First-principles data

Crystal  Symmetry  Case  measured  Method  Remark  Result
AgCrSeTe  R3m  (11-20) surface, 5.6 Å film  -  LDA  -  theoretical energy band gap 0.00 eV
Sn$_{2}$GeSeTe$_{2}$  P3m1  (11-20) surface, 6.4 Å slab  -  GGA-PBEsol  -  VBM depth below vacuum 4.55 eV
Sc$_{2}$InN$_{3}$  Immm  -  -  GGA-PBE  -  theoretical smallest direct gap 1.641 eV
ZnBi$_{2}$SnO$_{6}$  R3  As$_\text{Bi}$ defect (site 2 of 2), sublattice concentration 1/8  -  GGA-PBEsol  -  a-axis length 5.700 Å; c-axis lattice parameter 14.36 Å; mean distance between the dopant and its 6 nearest neighbours 2.296 Å; relative variation of the volume per atom 0.688 %
MnCoF$_{4}$  -  thin (100)-oriented layer, t$_{film}$ ≈ 10 Å, surface ∥ parent {110}_tet, H replacing the outermost F  -  r²SCAN  -  net spin moment 1.30 μB per atom
B$_{2}$NP  R3m  -  -  optB88-vdW  -  theoretical energy band gap 0.41 eV
Sc$_{3}$CoC$_{4}$  Immm  (0 1 0) surface, 8.6 Å slab  -  GGA-PBEsol  -  surface formation energy 2.69 J m-2
VSn$_{2}$S$_{2}$Se$_{4}$  C2/m  nanosheet, 1L  -  PBE+D3(BJ)  -  net spin moment 0.13 μB per atom
K$_{6}$MnO$_{4}$  P6$_{3}$mc  neutral V$_\text{O}$ defect (8-fold site), 44 atoms per supercell  -  r²SCAN  -  net spin magnetization integrated over the cell 20 μB; largest on-site spin moment 3.804 μB
Bi2ScAlO6  R3  -  -  LDA  -  average volume per atom 11.9 A^3/atom
Hf4TaS6Te4  P-3m1  neutral Te interstitial, 45-atom cell  -  r2SCAN+D3(BJ)  -  mean density of states in a window of roughly ±0.4 eV centred on E$_{F}$ 0.389 states/eV per atom
stannite Cu$_{2}$CdSnS$_{4}$  -  Se$_\text{S}$ defect, sublattice concentration 1/16  undoped Cu2CdSnS4 (stannite, I-42m): band gap 1.24 eV (300 K, direct, average or recommended value)  r2SCANh  doubtful  theoretical maximum gap around the Fermi energy 0.888 eV
GeSi$_{3}$C$_{3}$Sn  P3m1  (11-20) surface, 5.0 Å slab  -  PET-OMat-S (machine-learned potential)  -  surface formation energy 1.09 J m-2
InAlP$_{2}$  -  thin (11-20)-oriented layer, ~8 Å thick ({110} of the parent cubic lattice), outermost P replaced by Sb  -  optB88-vdW  -  E$_{vac}$ − E$_{CBM}$ 3.98 eV
Ag$_{3}$CuNi$_{2}$Sn$_{2}$  Amm2  neutral V$_\text{Ag}$ defect (next to 4 Ag, 4 Ni and 4 Sn), 32 atoms per supercell  -  GGA-PBEsol  -  mean outward displacement of first-shell atoms from the defect site -0.057 Å; maximum atomic displacement in the host lattice 0.236 Å
MoSi2-type HfPd$_{2}$  -  -  -  GGA-PBE  -  mean density of states in a window of roughly ±0.4 eV centred on E$_{F}$ 0.540 states/eV per atom